DFT results

BGe$_{5}$N$_{8}$ (P1), dopants close together / HISS (remark: doubtful: the moment doesn't fit the electron count, so bands are partly filled on this k-mesh) / calculated widest gap near the Fermi level: 2.451 eV / calculated gap between filled and empty levels: 0.000 eV / net spin moment of the cell: 1 μB / largest spin moment on one atom: 0.662 μB
NbMoN$_{2}$ (P6$_{3}$/mmc), $\mathrm{F_{N}}$, with 6.25% fluorine / DFT (r2SCAN) (remark: doubtful: the cells may differ in a second way, such as a distortion that only some of them made, so their differences needn't come from the stated change) / density of states within about 0.4 eV of the Fermi level: 0.288 states/eV per atom
(100)-oriented SrScPt$_{2}$Zn surface (I$\bar{4}$m2), 8.3 Å thick film / hybrid DFT (HSE06) / density of states within about 0.2 eV of the Fermi level: 0.324 states/eV per atom
(110)-oriented KTlCl$_{2}$ surface (Fm$\bar{3}$m), 10.6 Å thick film / DFT (PBEsol) / electron affinity: 2.0 eV